DFT results

- Ag$_{3}$Sn$_{2}$Ta$_{3}$ (space group P4mm, tetragonal): PET-OMat-S (machine-learned potential) minimum optical phonon frequency ω$_{min}$ at the Γ point (imaginary modes negative) 59.23 cm^-1
- I$_{6}$Li$_{2}$PbSn (space group P4/m, tetragonal): PET-OMAD-S (machine-learned potential) minimum optical phonon frequency ω$_{min}$ at the Γ point (imaginary modes negative) -191.0 cm^-1
- CNTiV (space group P4/mmm, tetragonal), same cell size and shape as TiNbCN: DFT-PBEsol minimum optical phonon frequency ω$_{min}$ at the Γ point (imaginary modes negative) 206.1 cm^-1
- alpha-magnesium antimonide, same cell size and shape as Mg$_{3}$Bi$_{2}$: DFT (LDA) minimum optical phonon frequency ω$_{min}$ at the Γ point (imaginary modes negative) 69.05 cm^-1